At the PBE+D3(BJ) level, the hafnium sulfide HfS2 (space group P63/mmc, No. 194) shows an energy difference ΔE with respect to the octahedral 1T phase of 217.2 meV per atom.
According to LDA, the tin sulfide SnS2 (space group I-42d, No. 122) has an energy difference ΔE with respect to the octahedral 1T phase of 133.9 meV per atom.